r2SCAN+rVV10 predicts that orthorhombic perovskite copper(II) selenite has a calculated density of 5.53 g/cm3, a ΔE vs. competing phases of -9 meV per atom and an E_coh of 3.90 eV atom⁻¹.
r2SCAN+rVV10 gives orthorhombic ruthenium triiodide (RuI3) [Pmmn] (ISPIN = 1) a calculated density of 6.05 g/cm3 and an E_coh of 2.90 eV atom⁻¹. Experimentally, RuI3 (hexagonal, P63/mcm) has a density of 6 g/cm³ (298 K).